First-principles data

crystal	space group	case	theory	remark	result
Hf1 N6 Ti2 Zr3	P-3m1, No. 164	uniaxial [11-20] strain of +3%	SevenNet-l3i5 (machine-learned potential)	-	energy relative to the unstrained cell 8.865 meV/atom; uniaxial stress, positive in tension 8.339 GPa
hexagonal lithium phosphide	P63/mmc, No. 194	+1% (11-20) biaxial strain, out-of-plane dimension fixed	MACE-MPA-0+D3(BJ) (machine-learned potential)	-	energy relative to the unstrained cell 0.986 meV/atom; mean in-plane stress, positive in tension 1.122 GPa
C3 Ge2 Si5	R3m, No. 160	ε_biax = +3% in the (0001) plane	DFT-PBE	doubtful	energy relative to the unstrained cell 13.28 meV/atom
Ba2 Hf1 O6 Zr1	Fm-3m, No. 225	-3% (001) biaxial strain, out-of-plane dimension fixed	SevenNet-l3i5 (machine-learned potential)	-	energy relative to the unstrained cell 35.45 meV/atom; mean in-plane stress, positive in tension -13.57 GPa
Fe13Co3	P4/mmm	-1.5% biaxial strain in the (001) plane	SevenNet-0 (machine-learned potential)	-	energy relative to the unstrained cell 1.250 meV/atom; mean in-plane stress, positive in tension -1.011 GPa
Ba1 Mn1 Sb2	I4/mmm, No. 139	uniaxial [110] strain of -1.5%	SevenNet-0 (machine-learned potential)	-	energy relative to the unstrained cell 1.063 meV/atom; uniaxial stress, positive in tension -0.733 GPa
TaNb3P4	C2	-2% uniaxial strain along [100]	DFT (LDA)	-	energy relative to the unstrained cell 7.744 meV/atom; uniaxial stress, positive in tension -8.305 GPa
Ge3 Si1	P3m1, No. 156	+2.25% shear deformation between [0001] and [11-20]	SCAN	-	energy relative to the unstrained cell 1.613 meV/atom; shear stress 1.065 GPa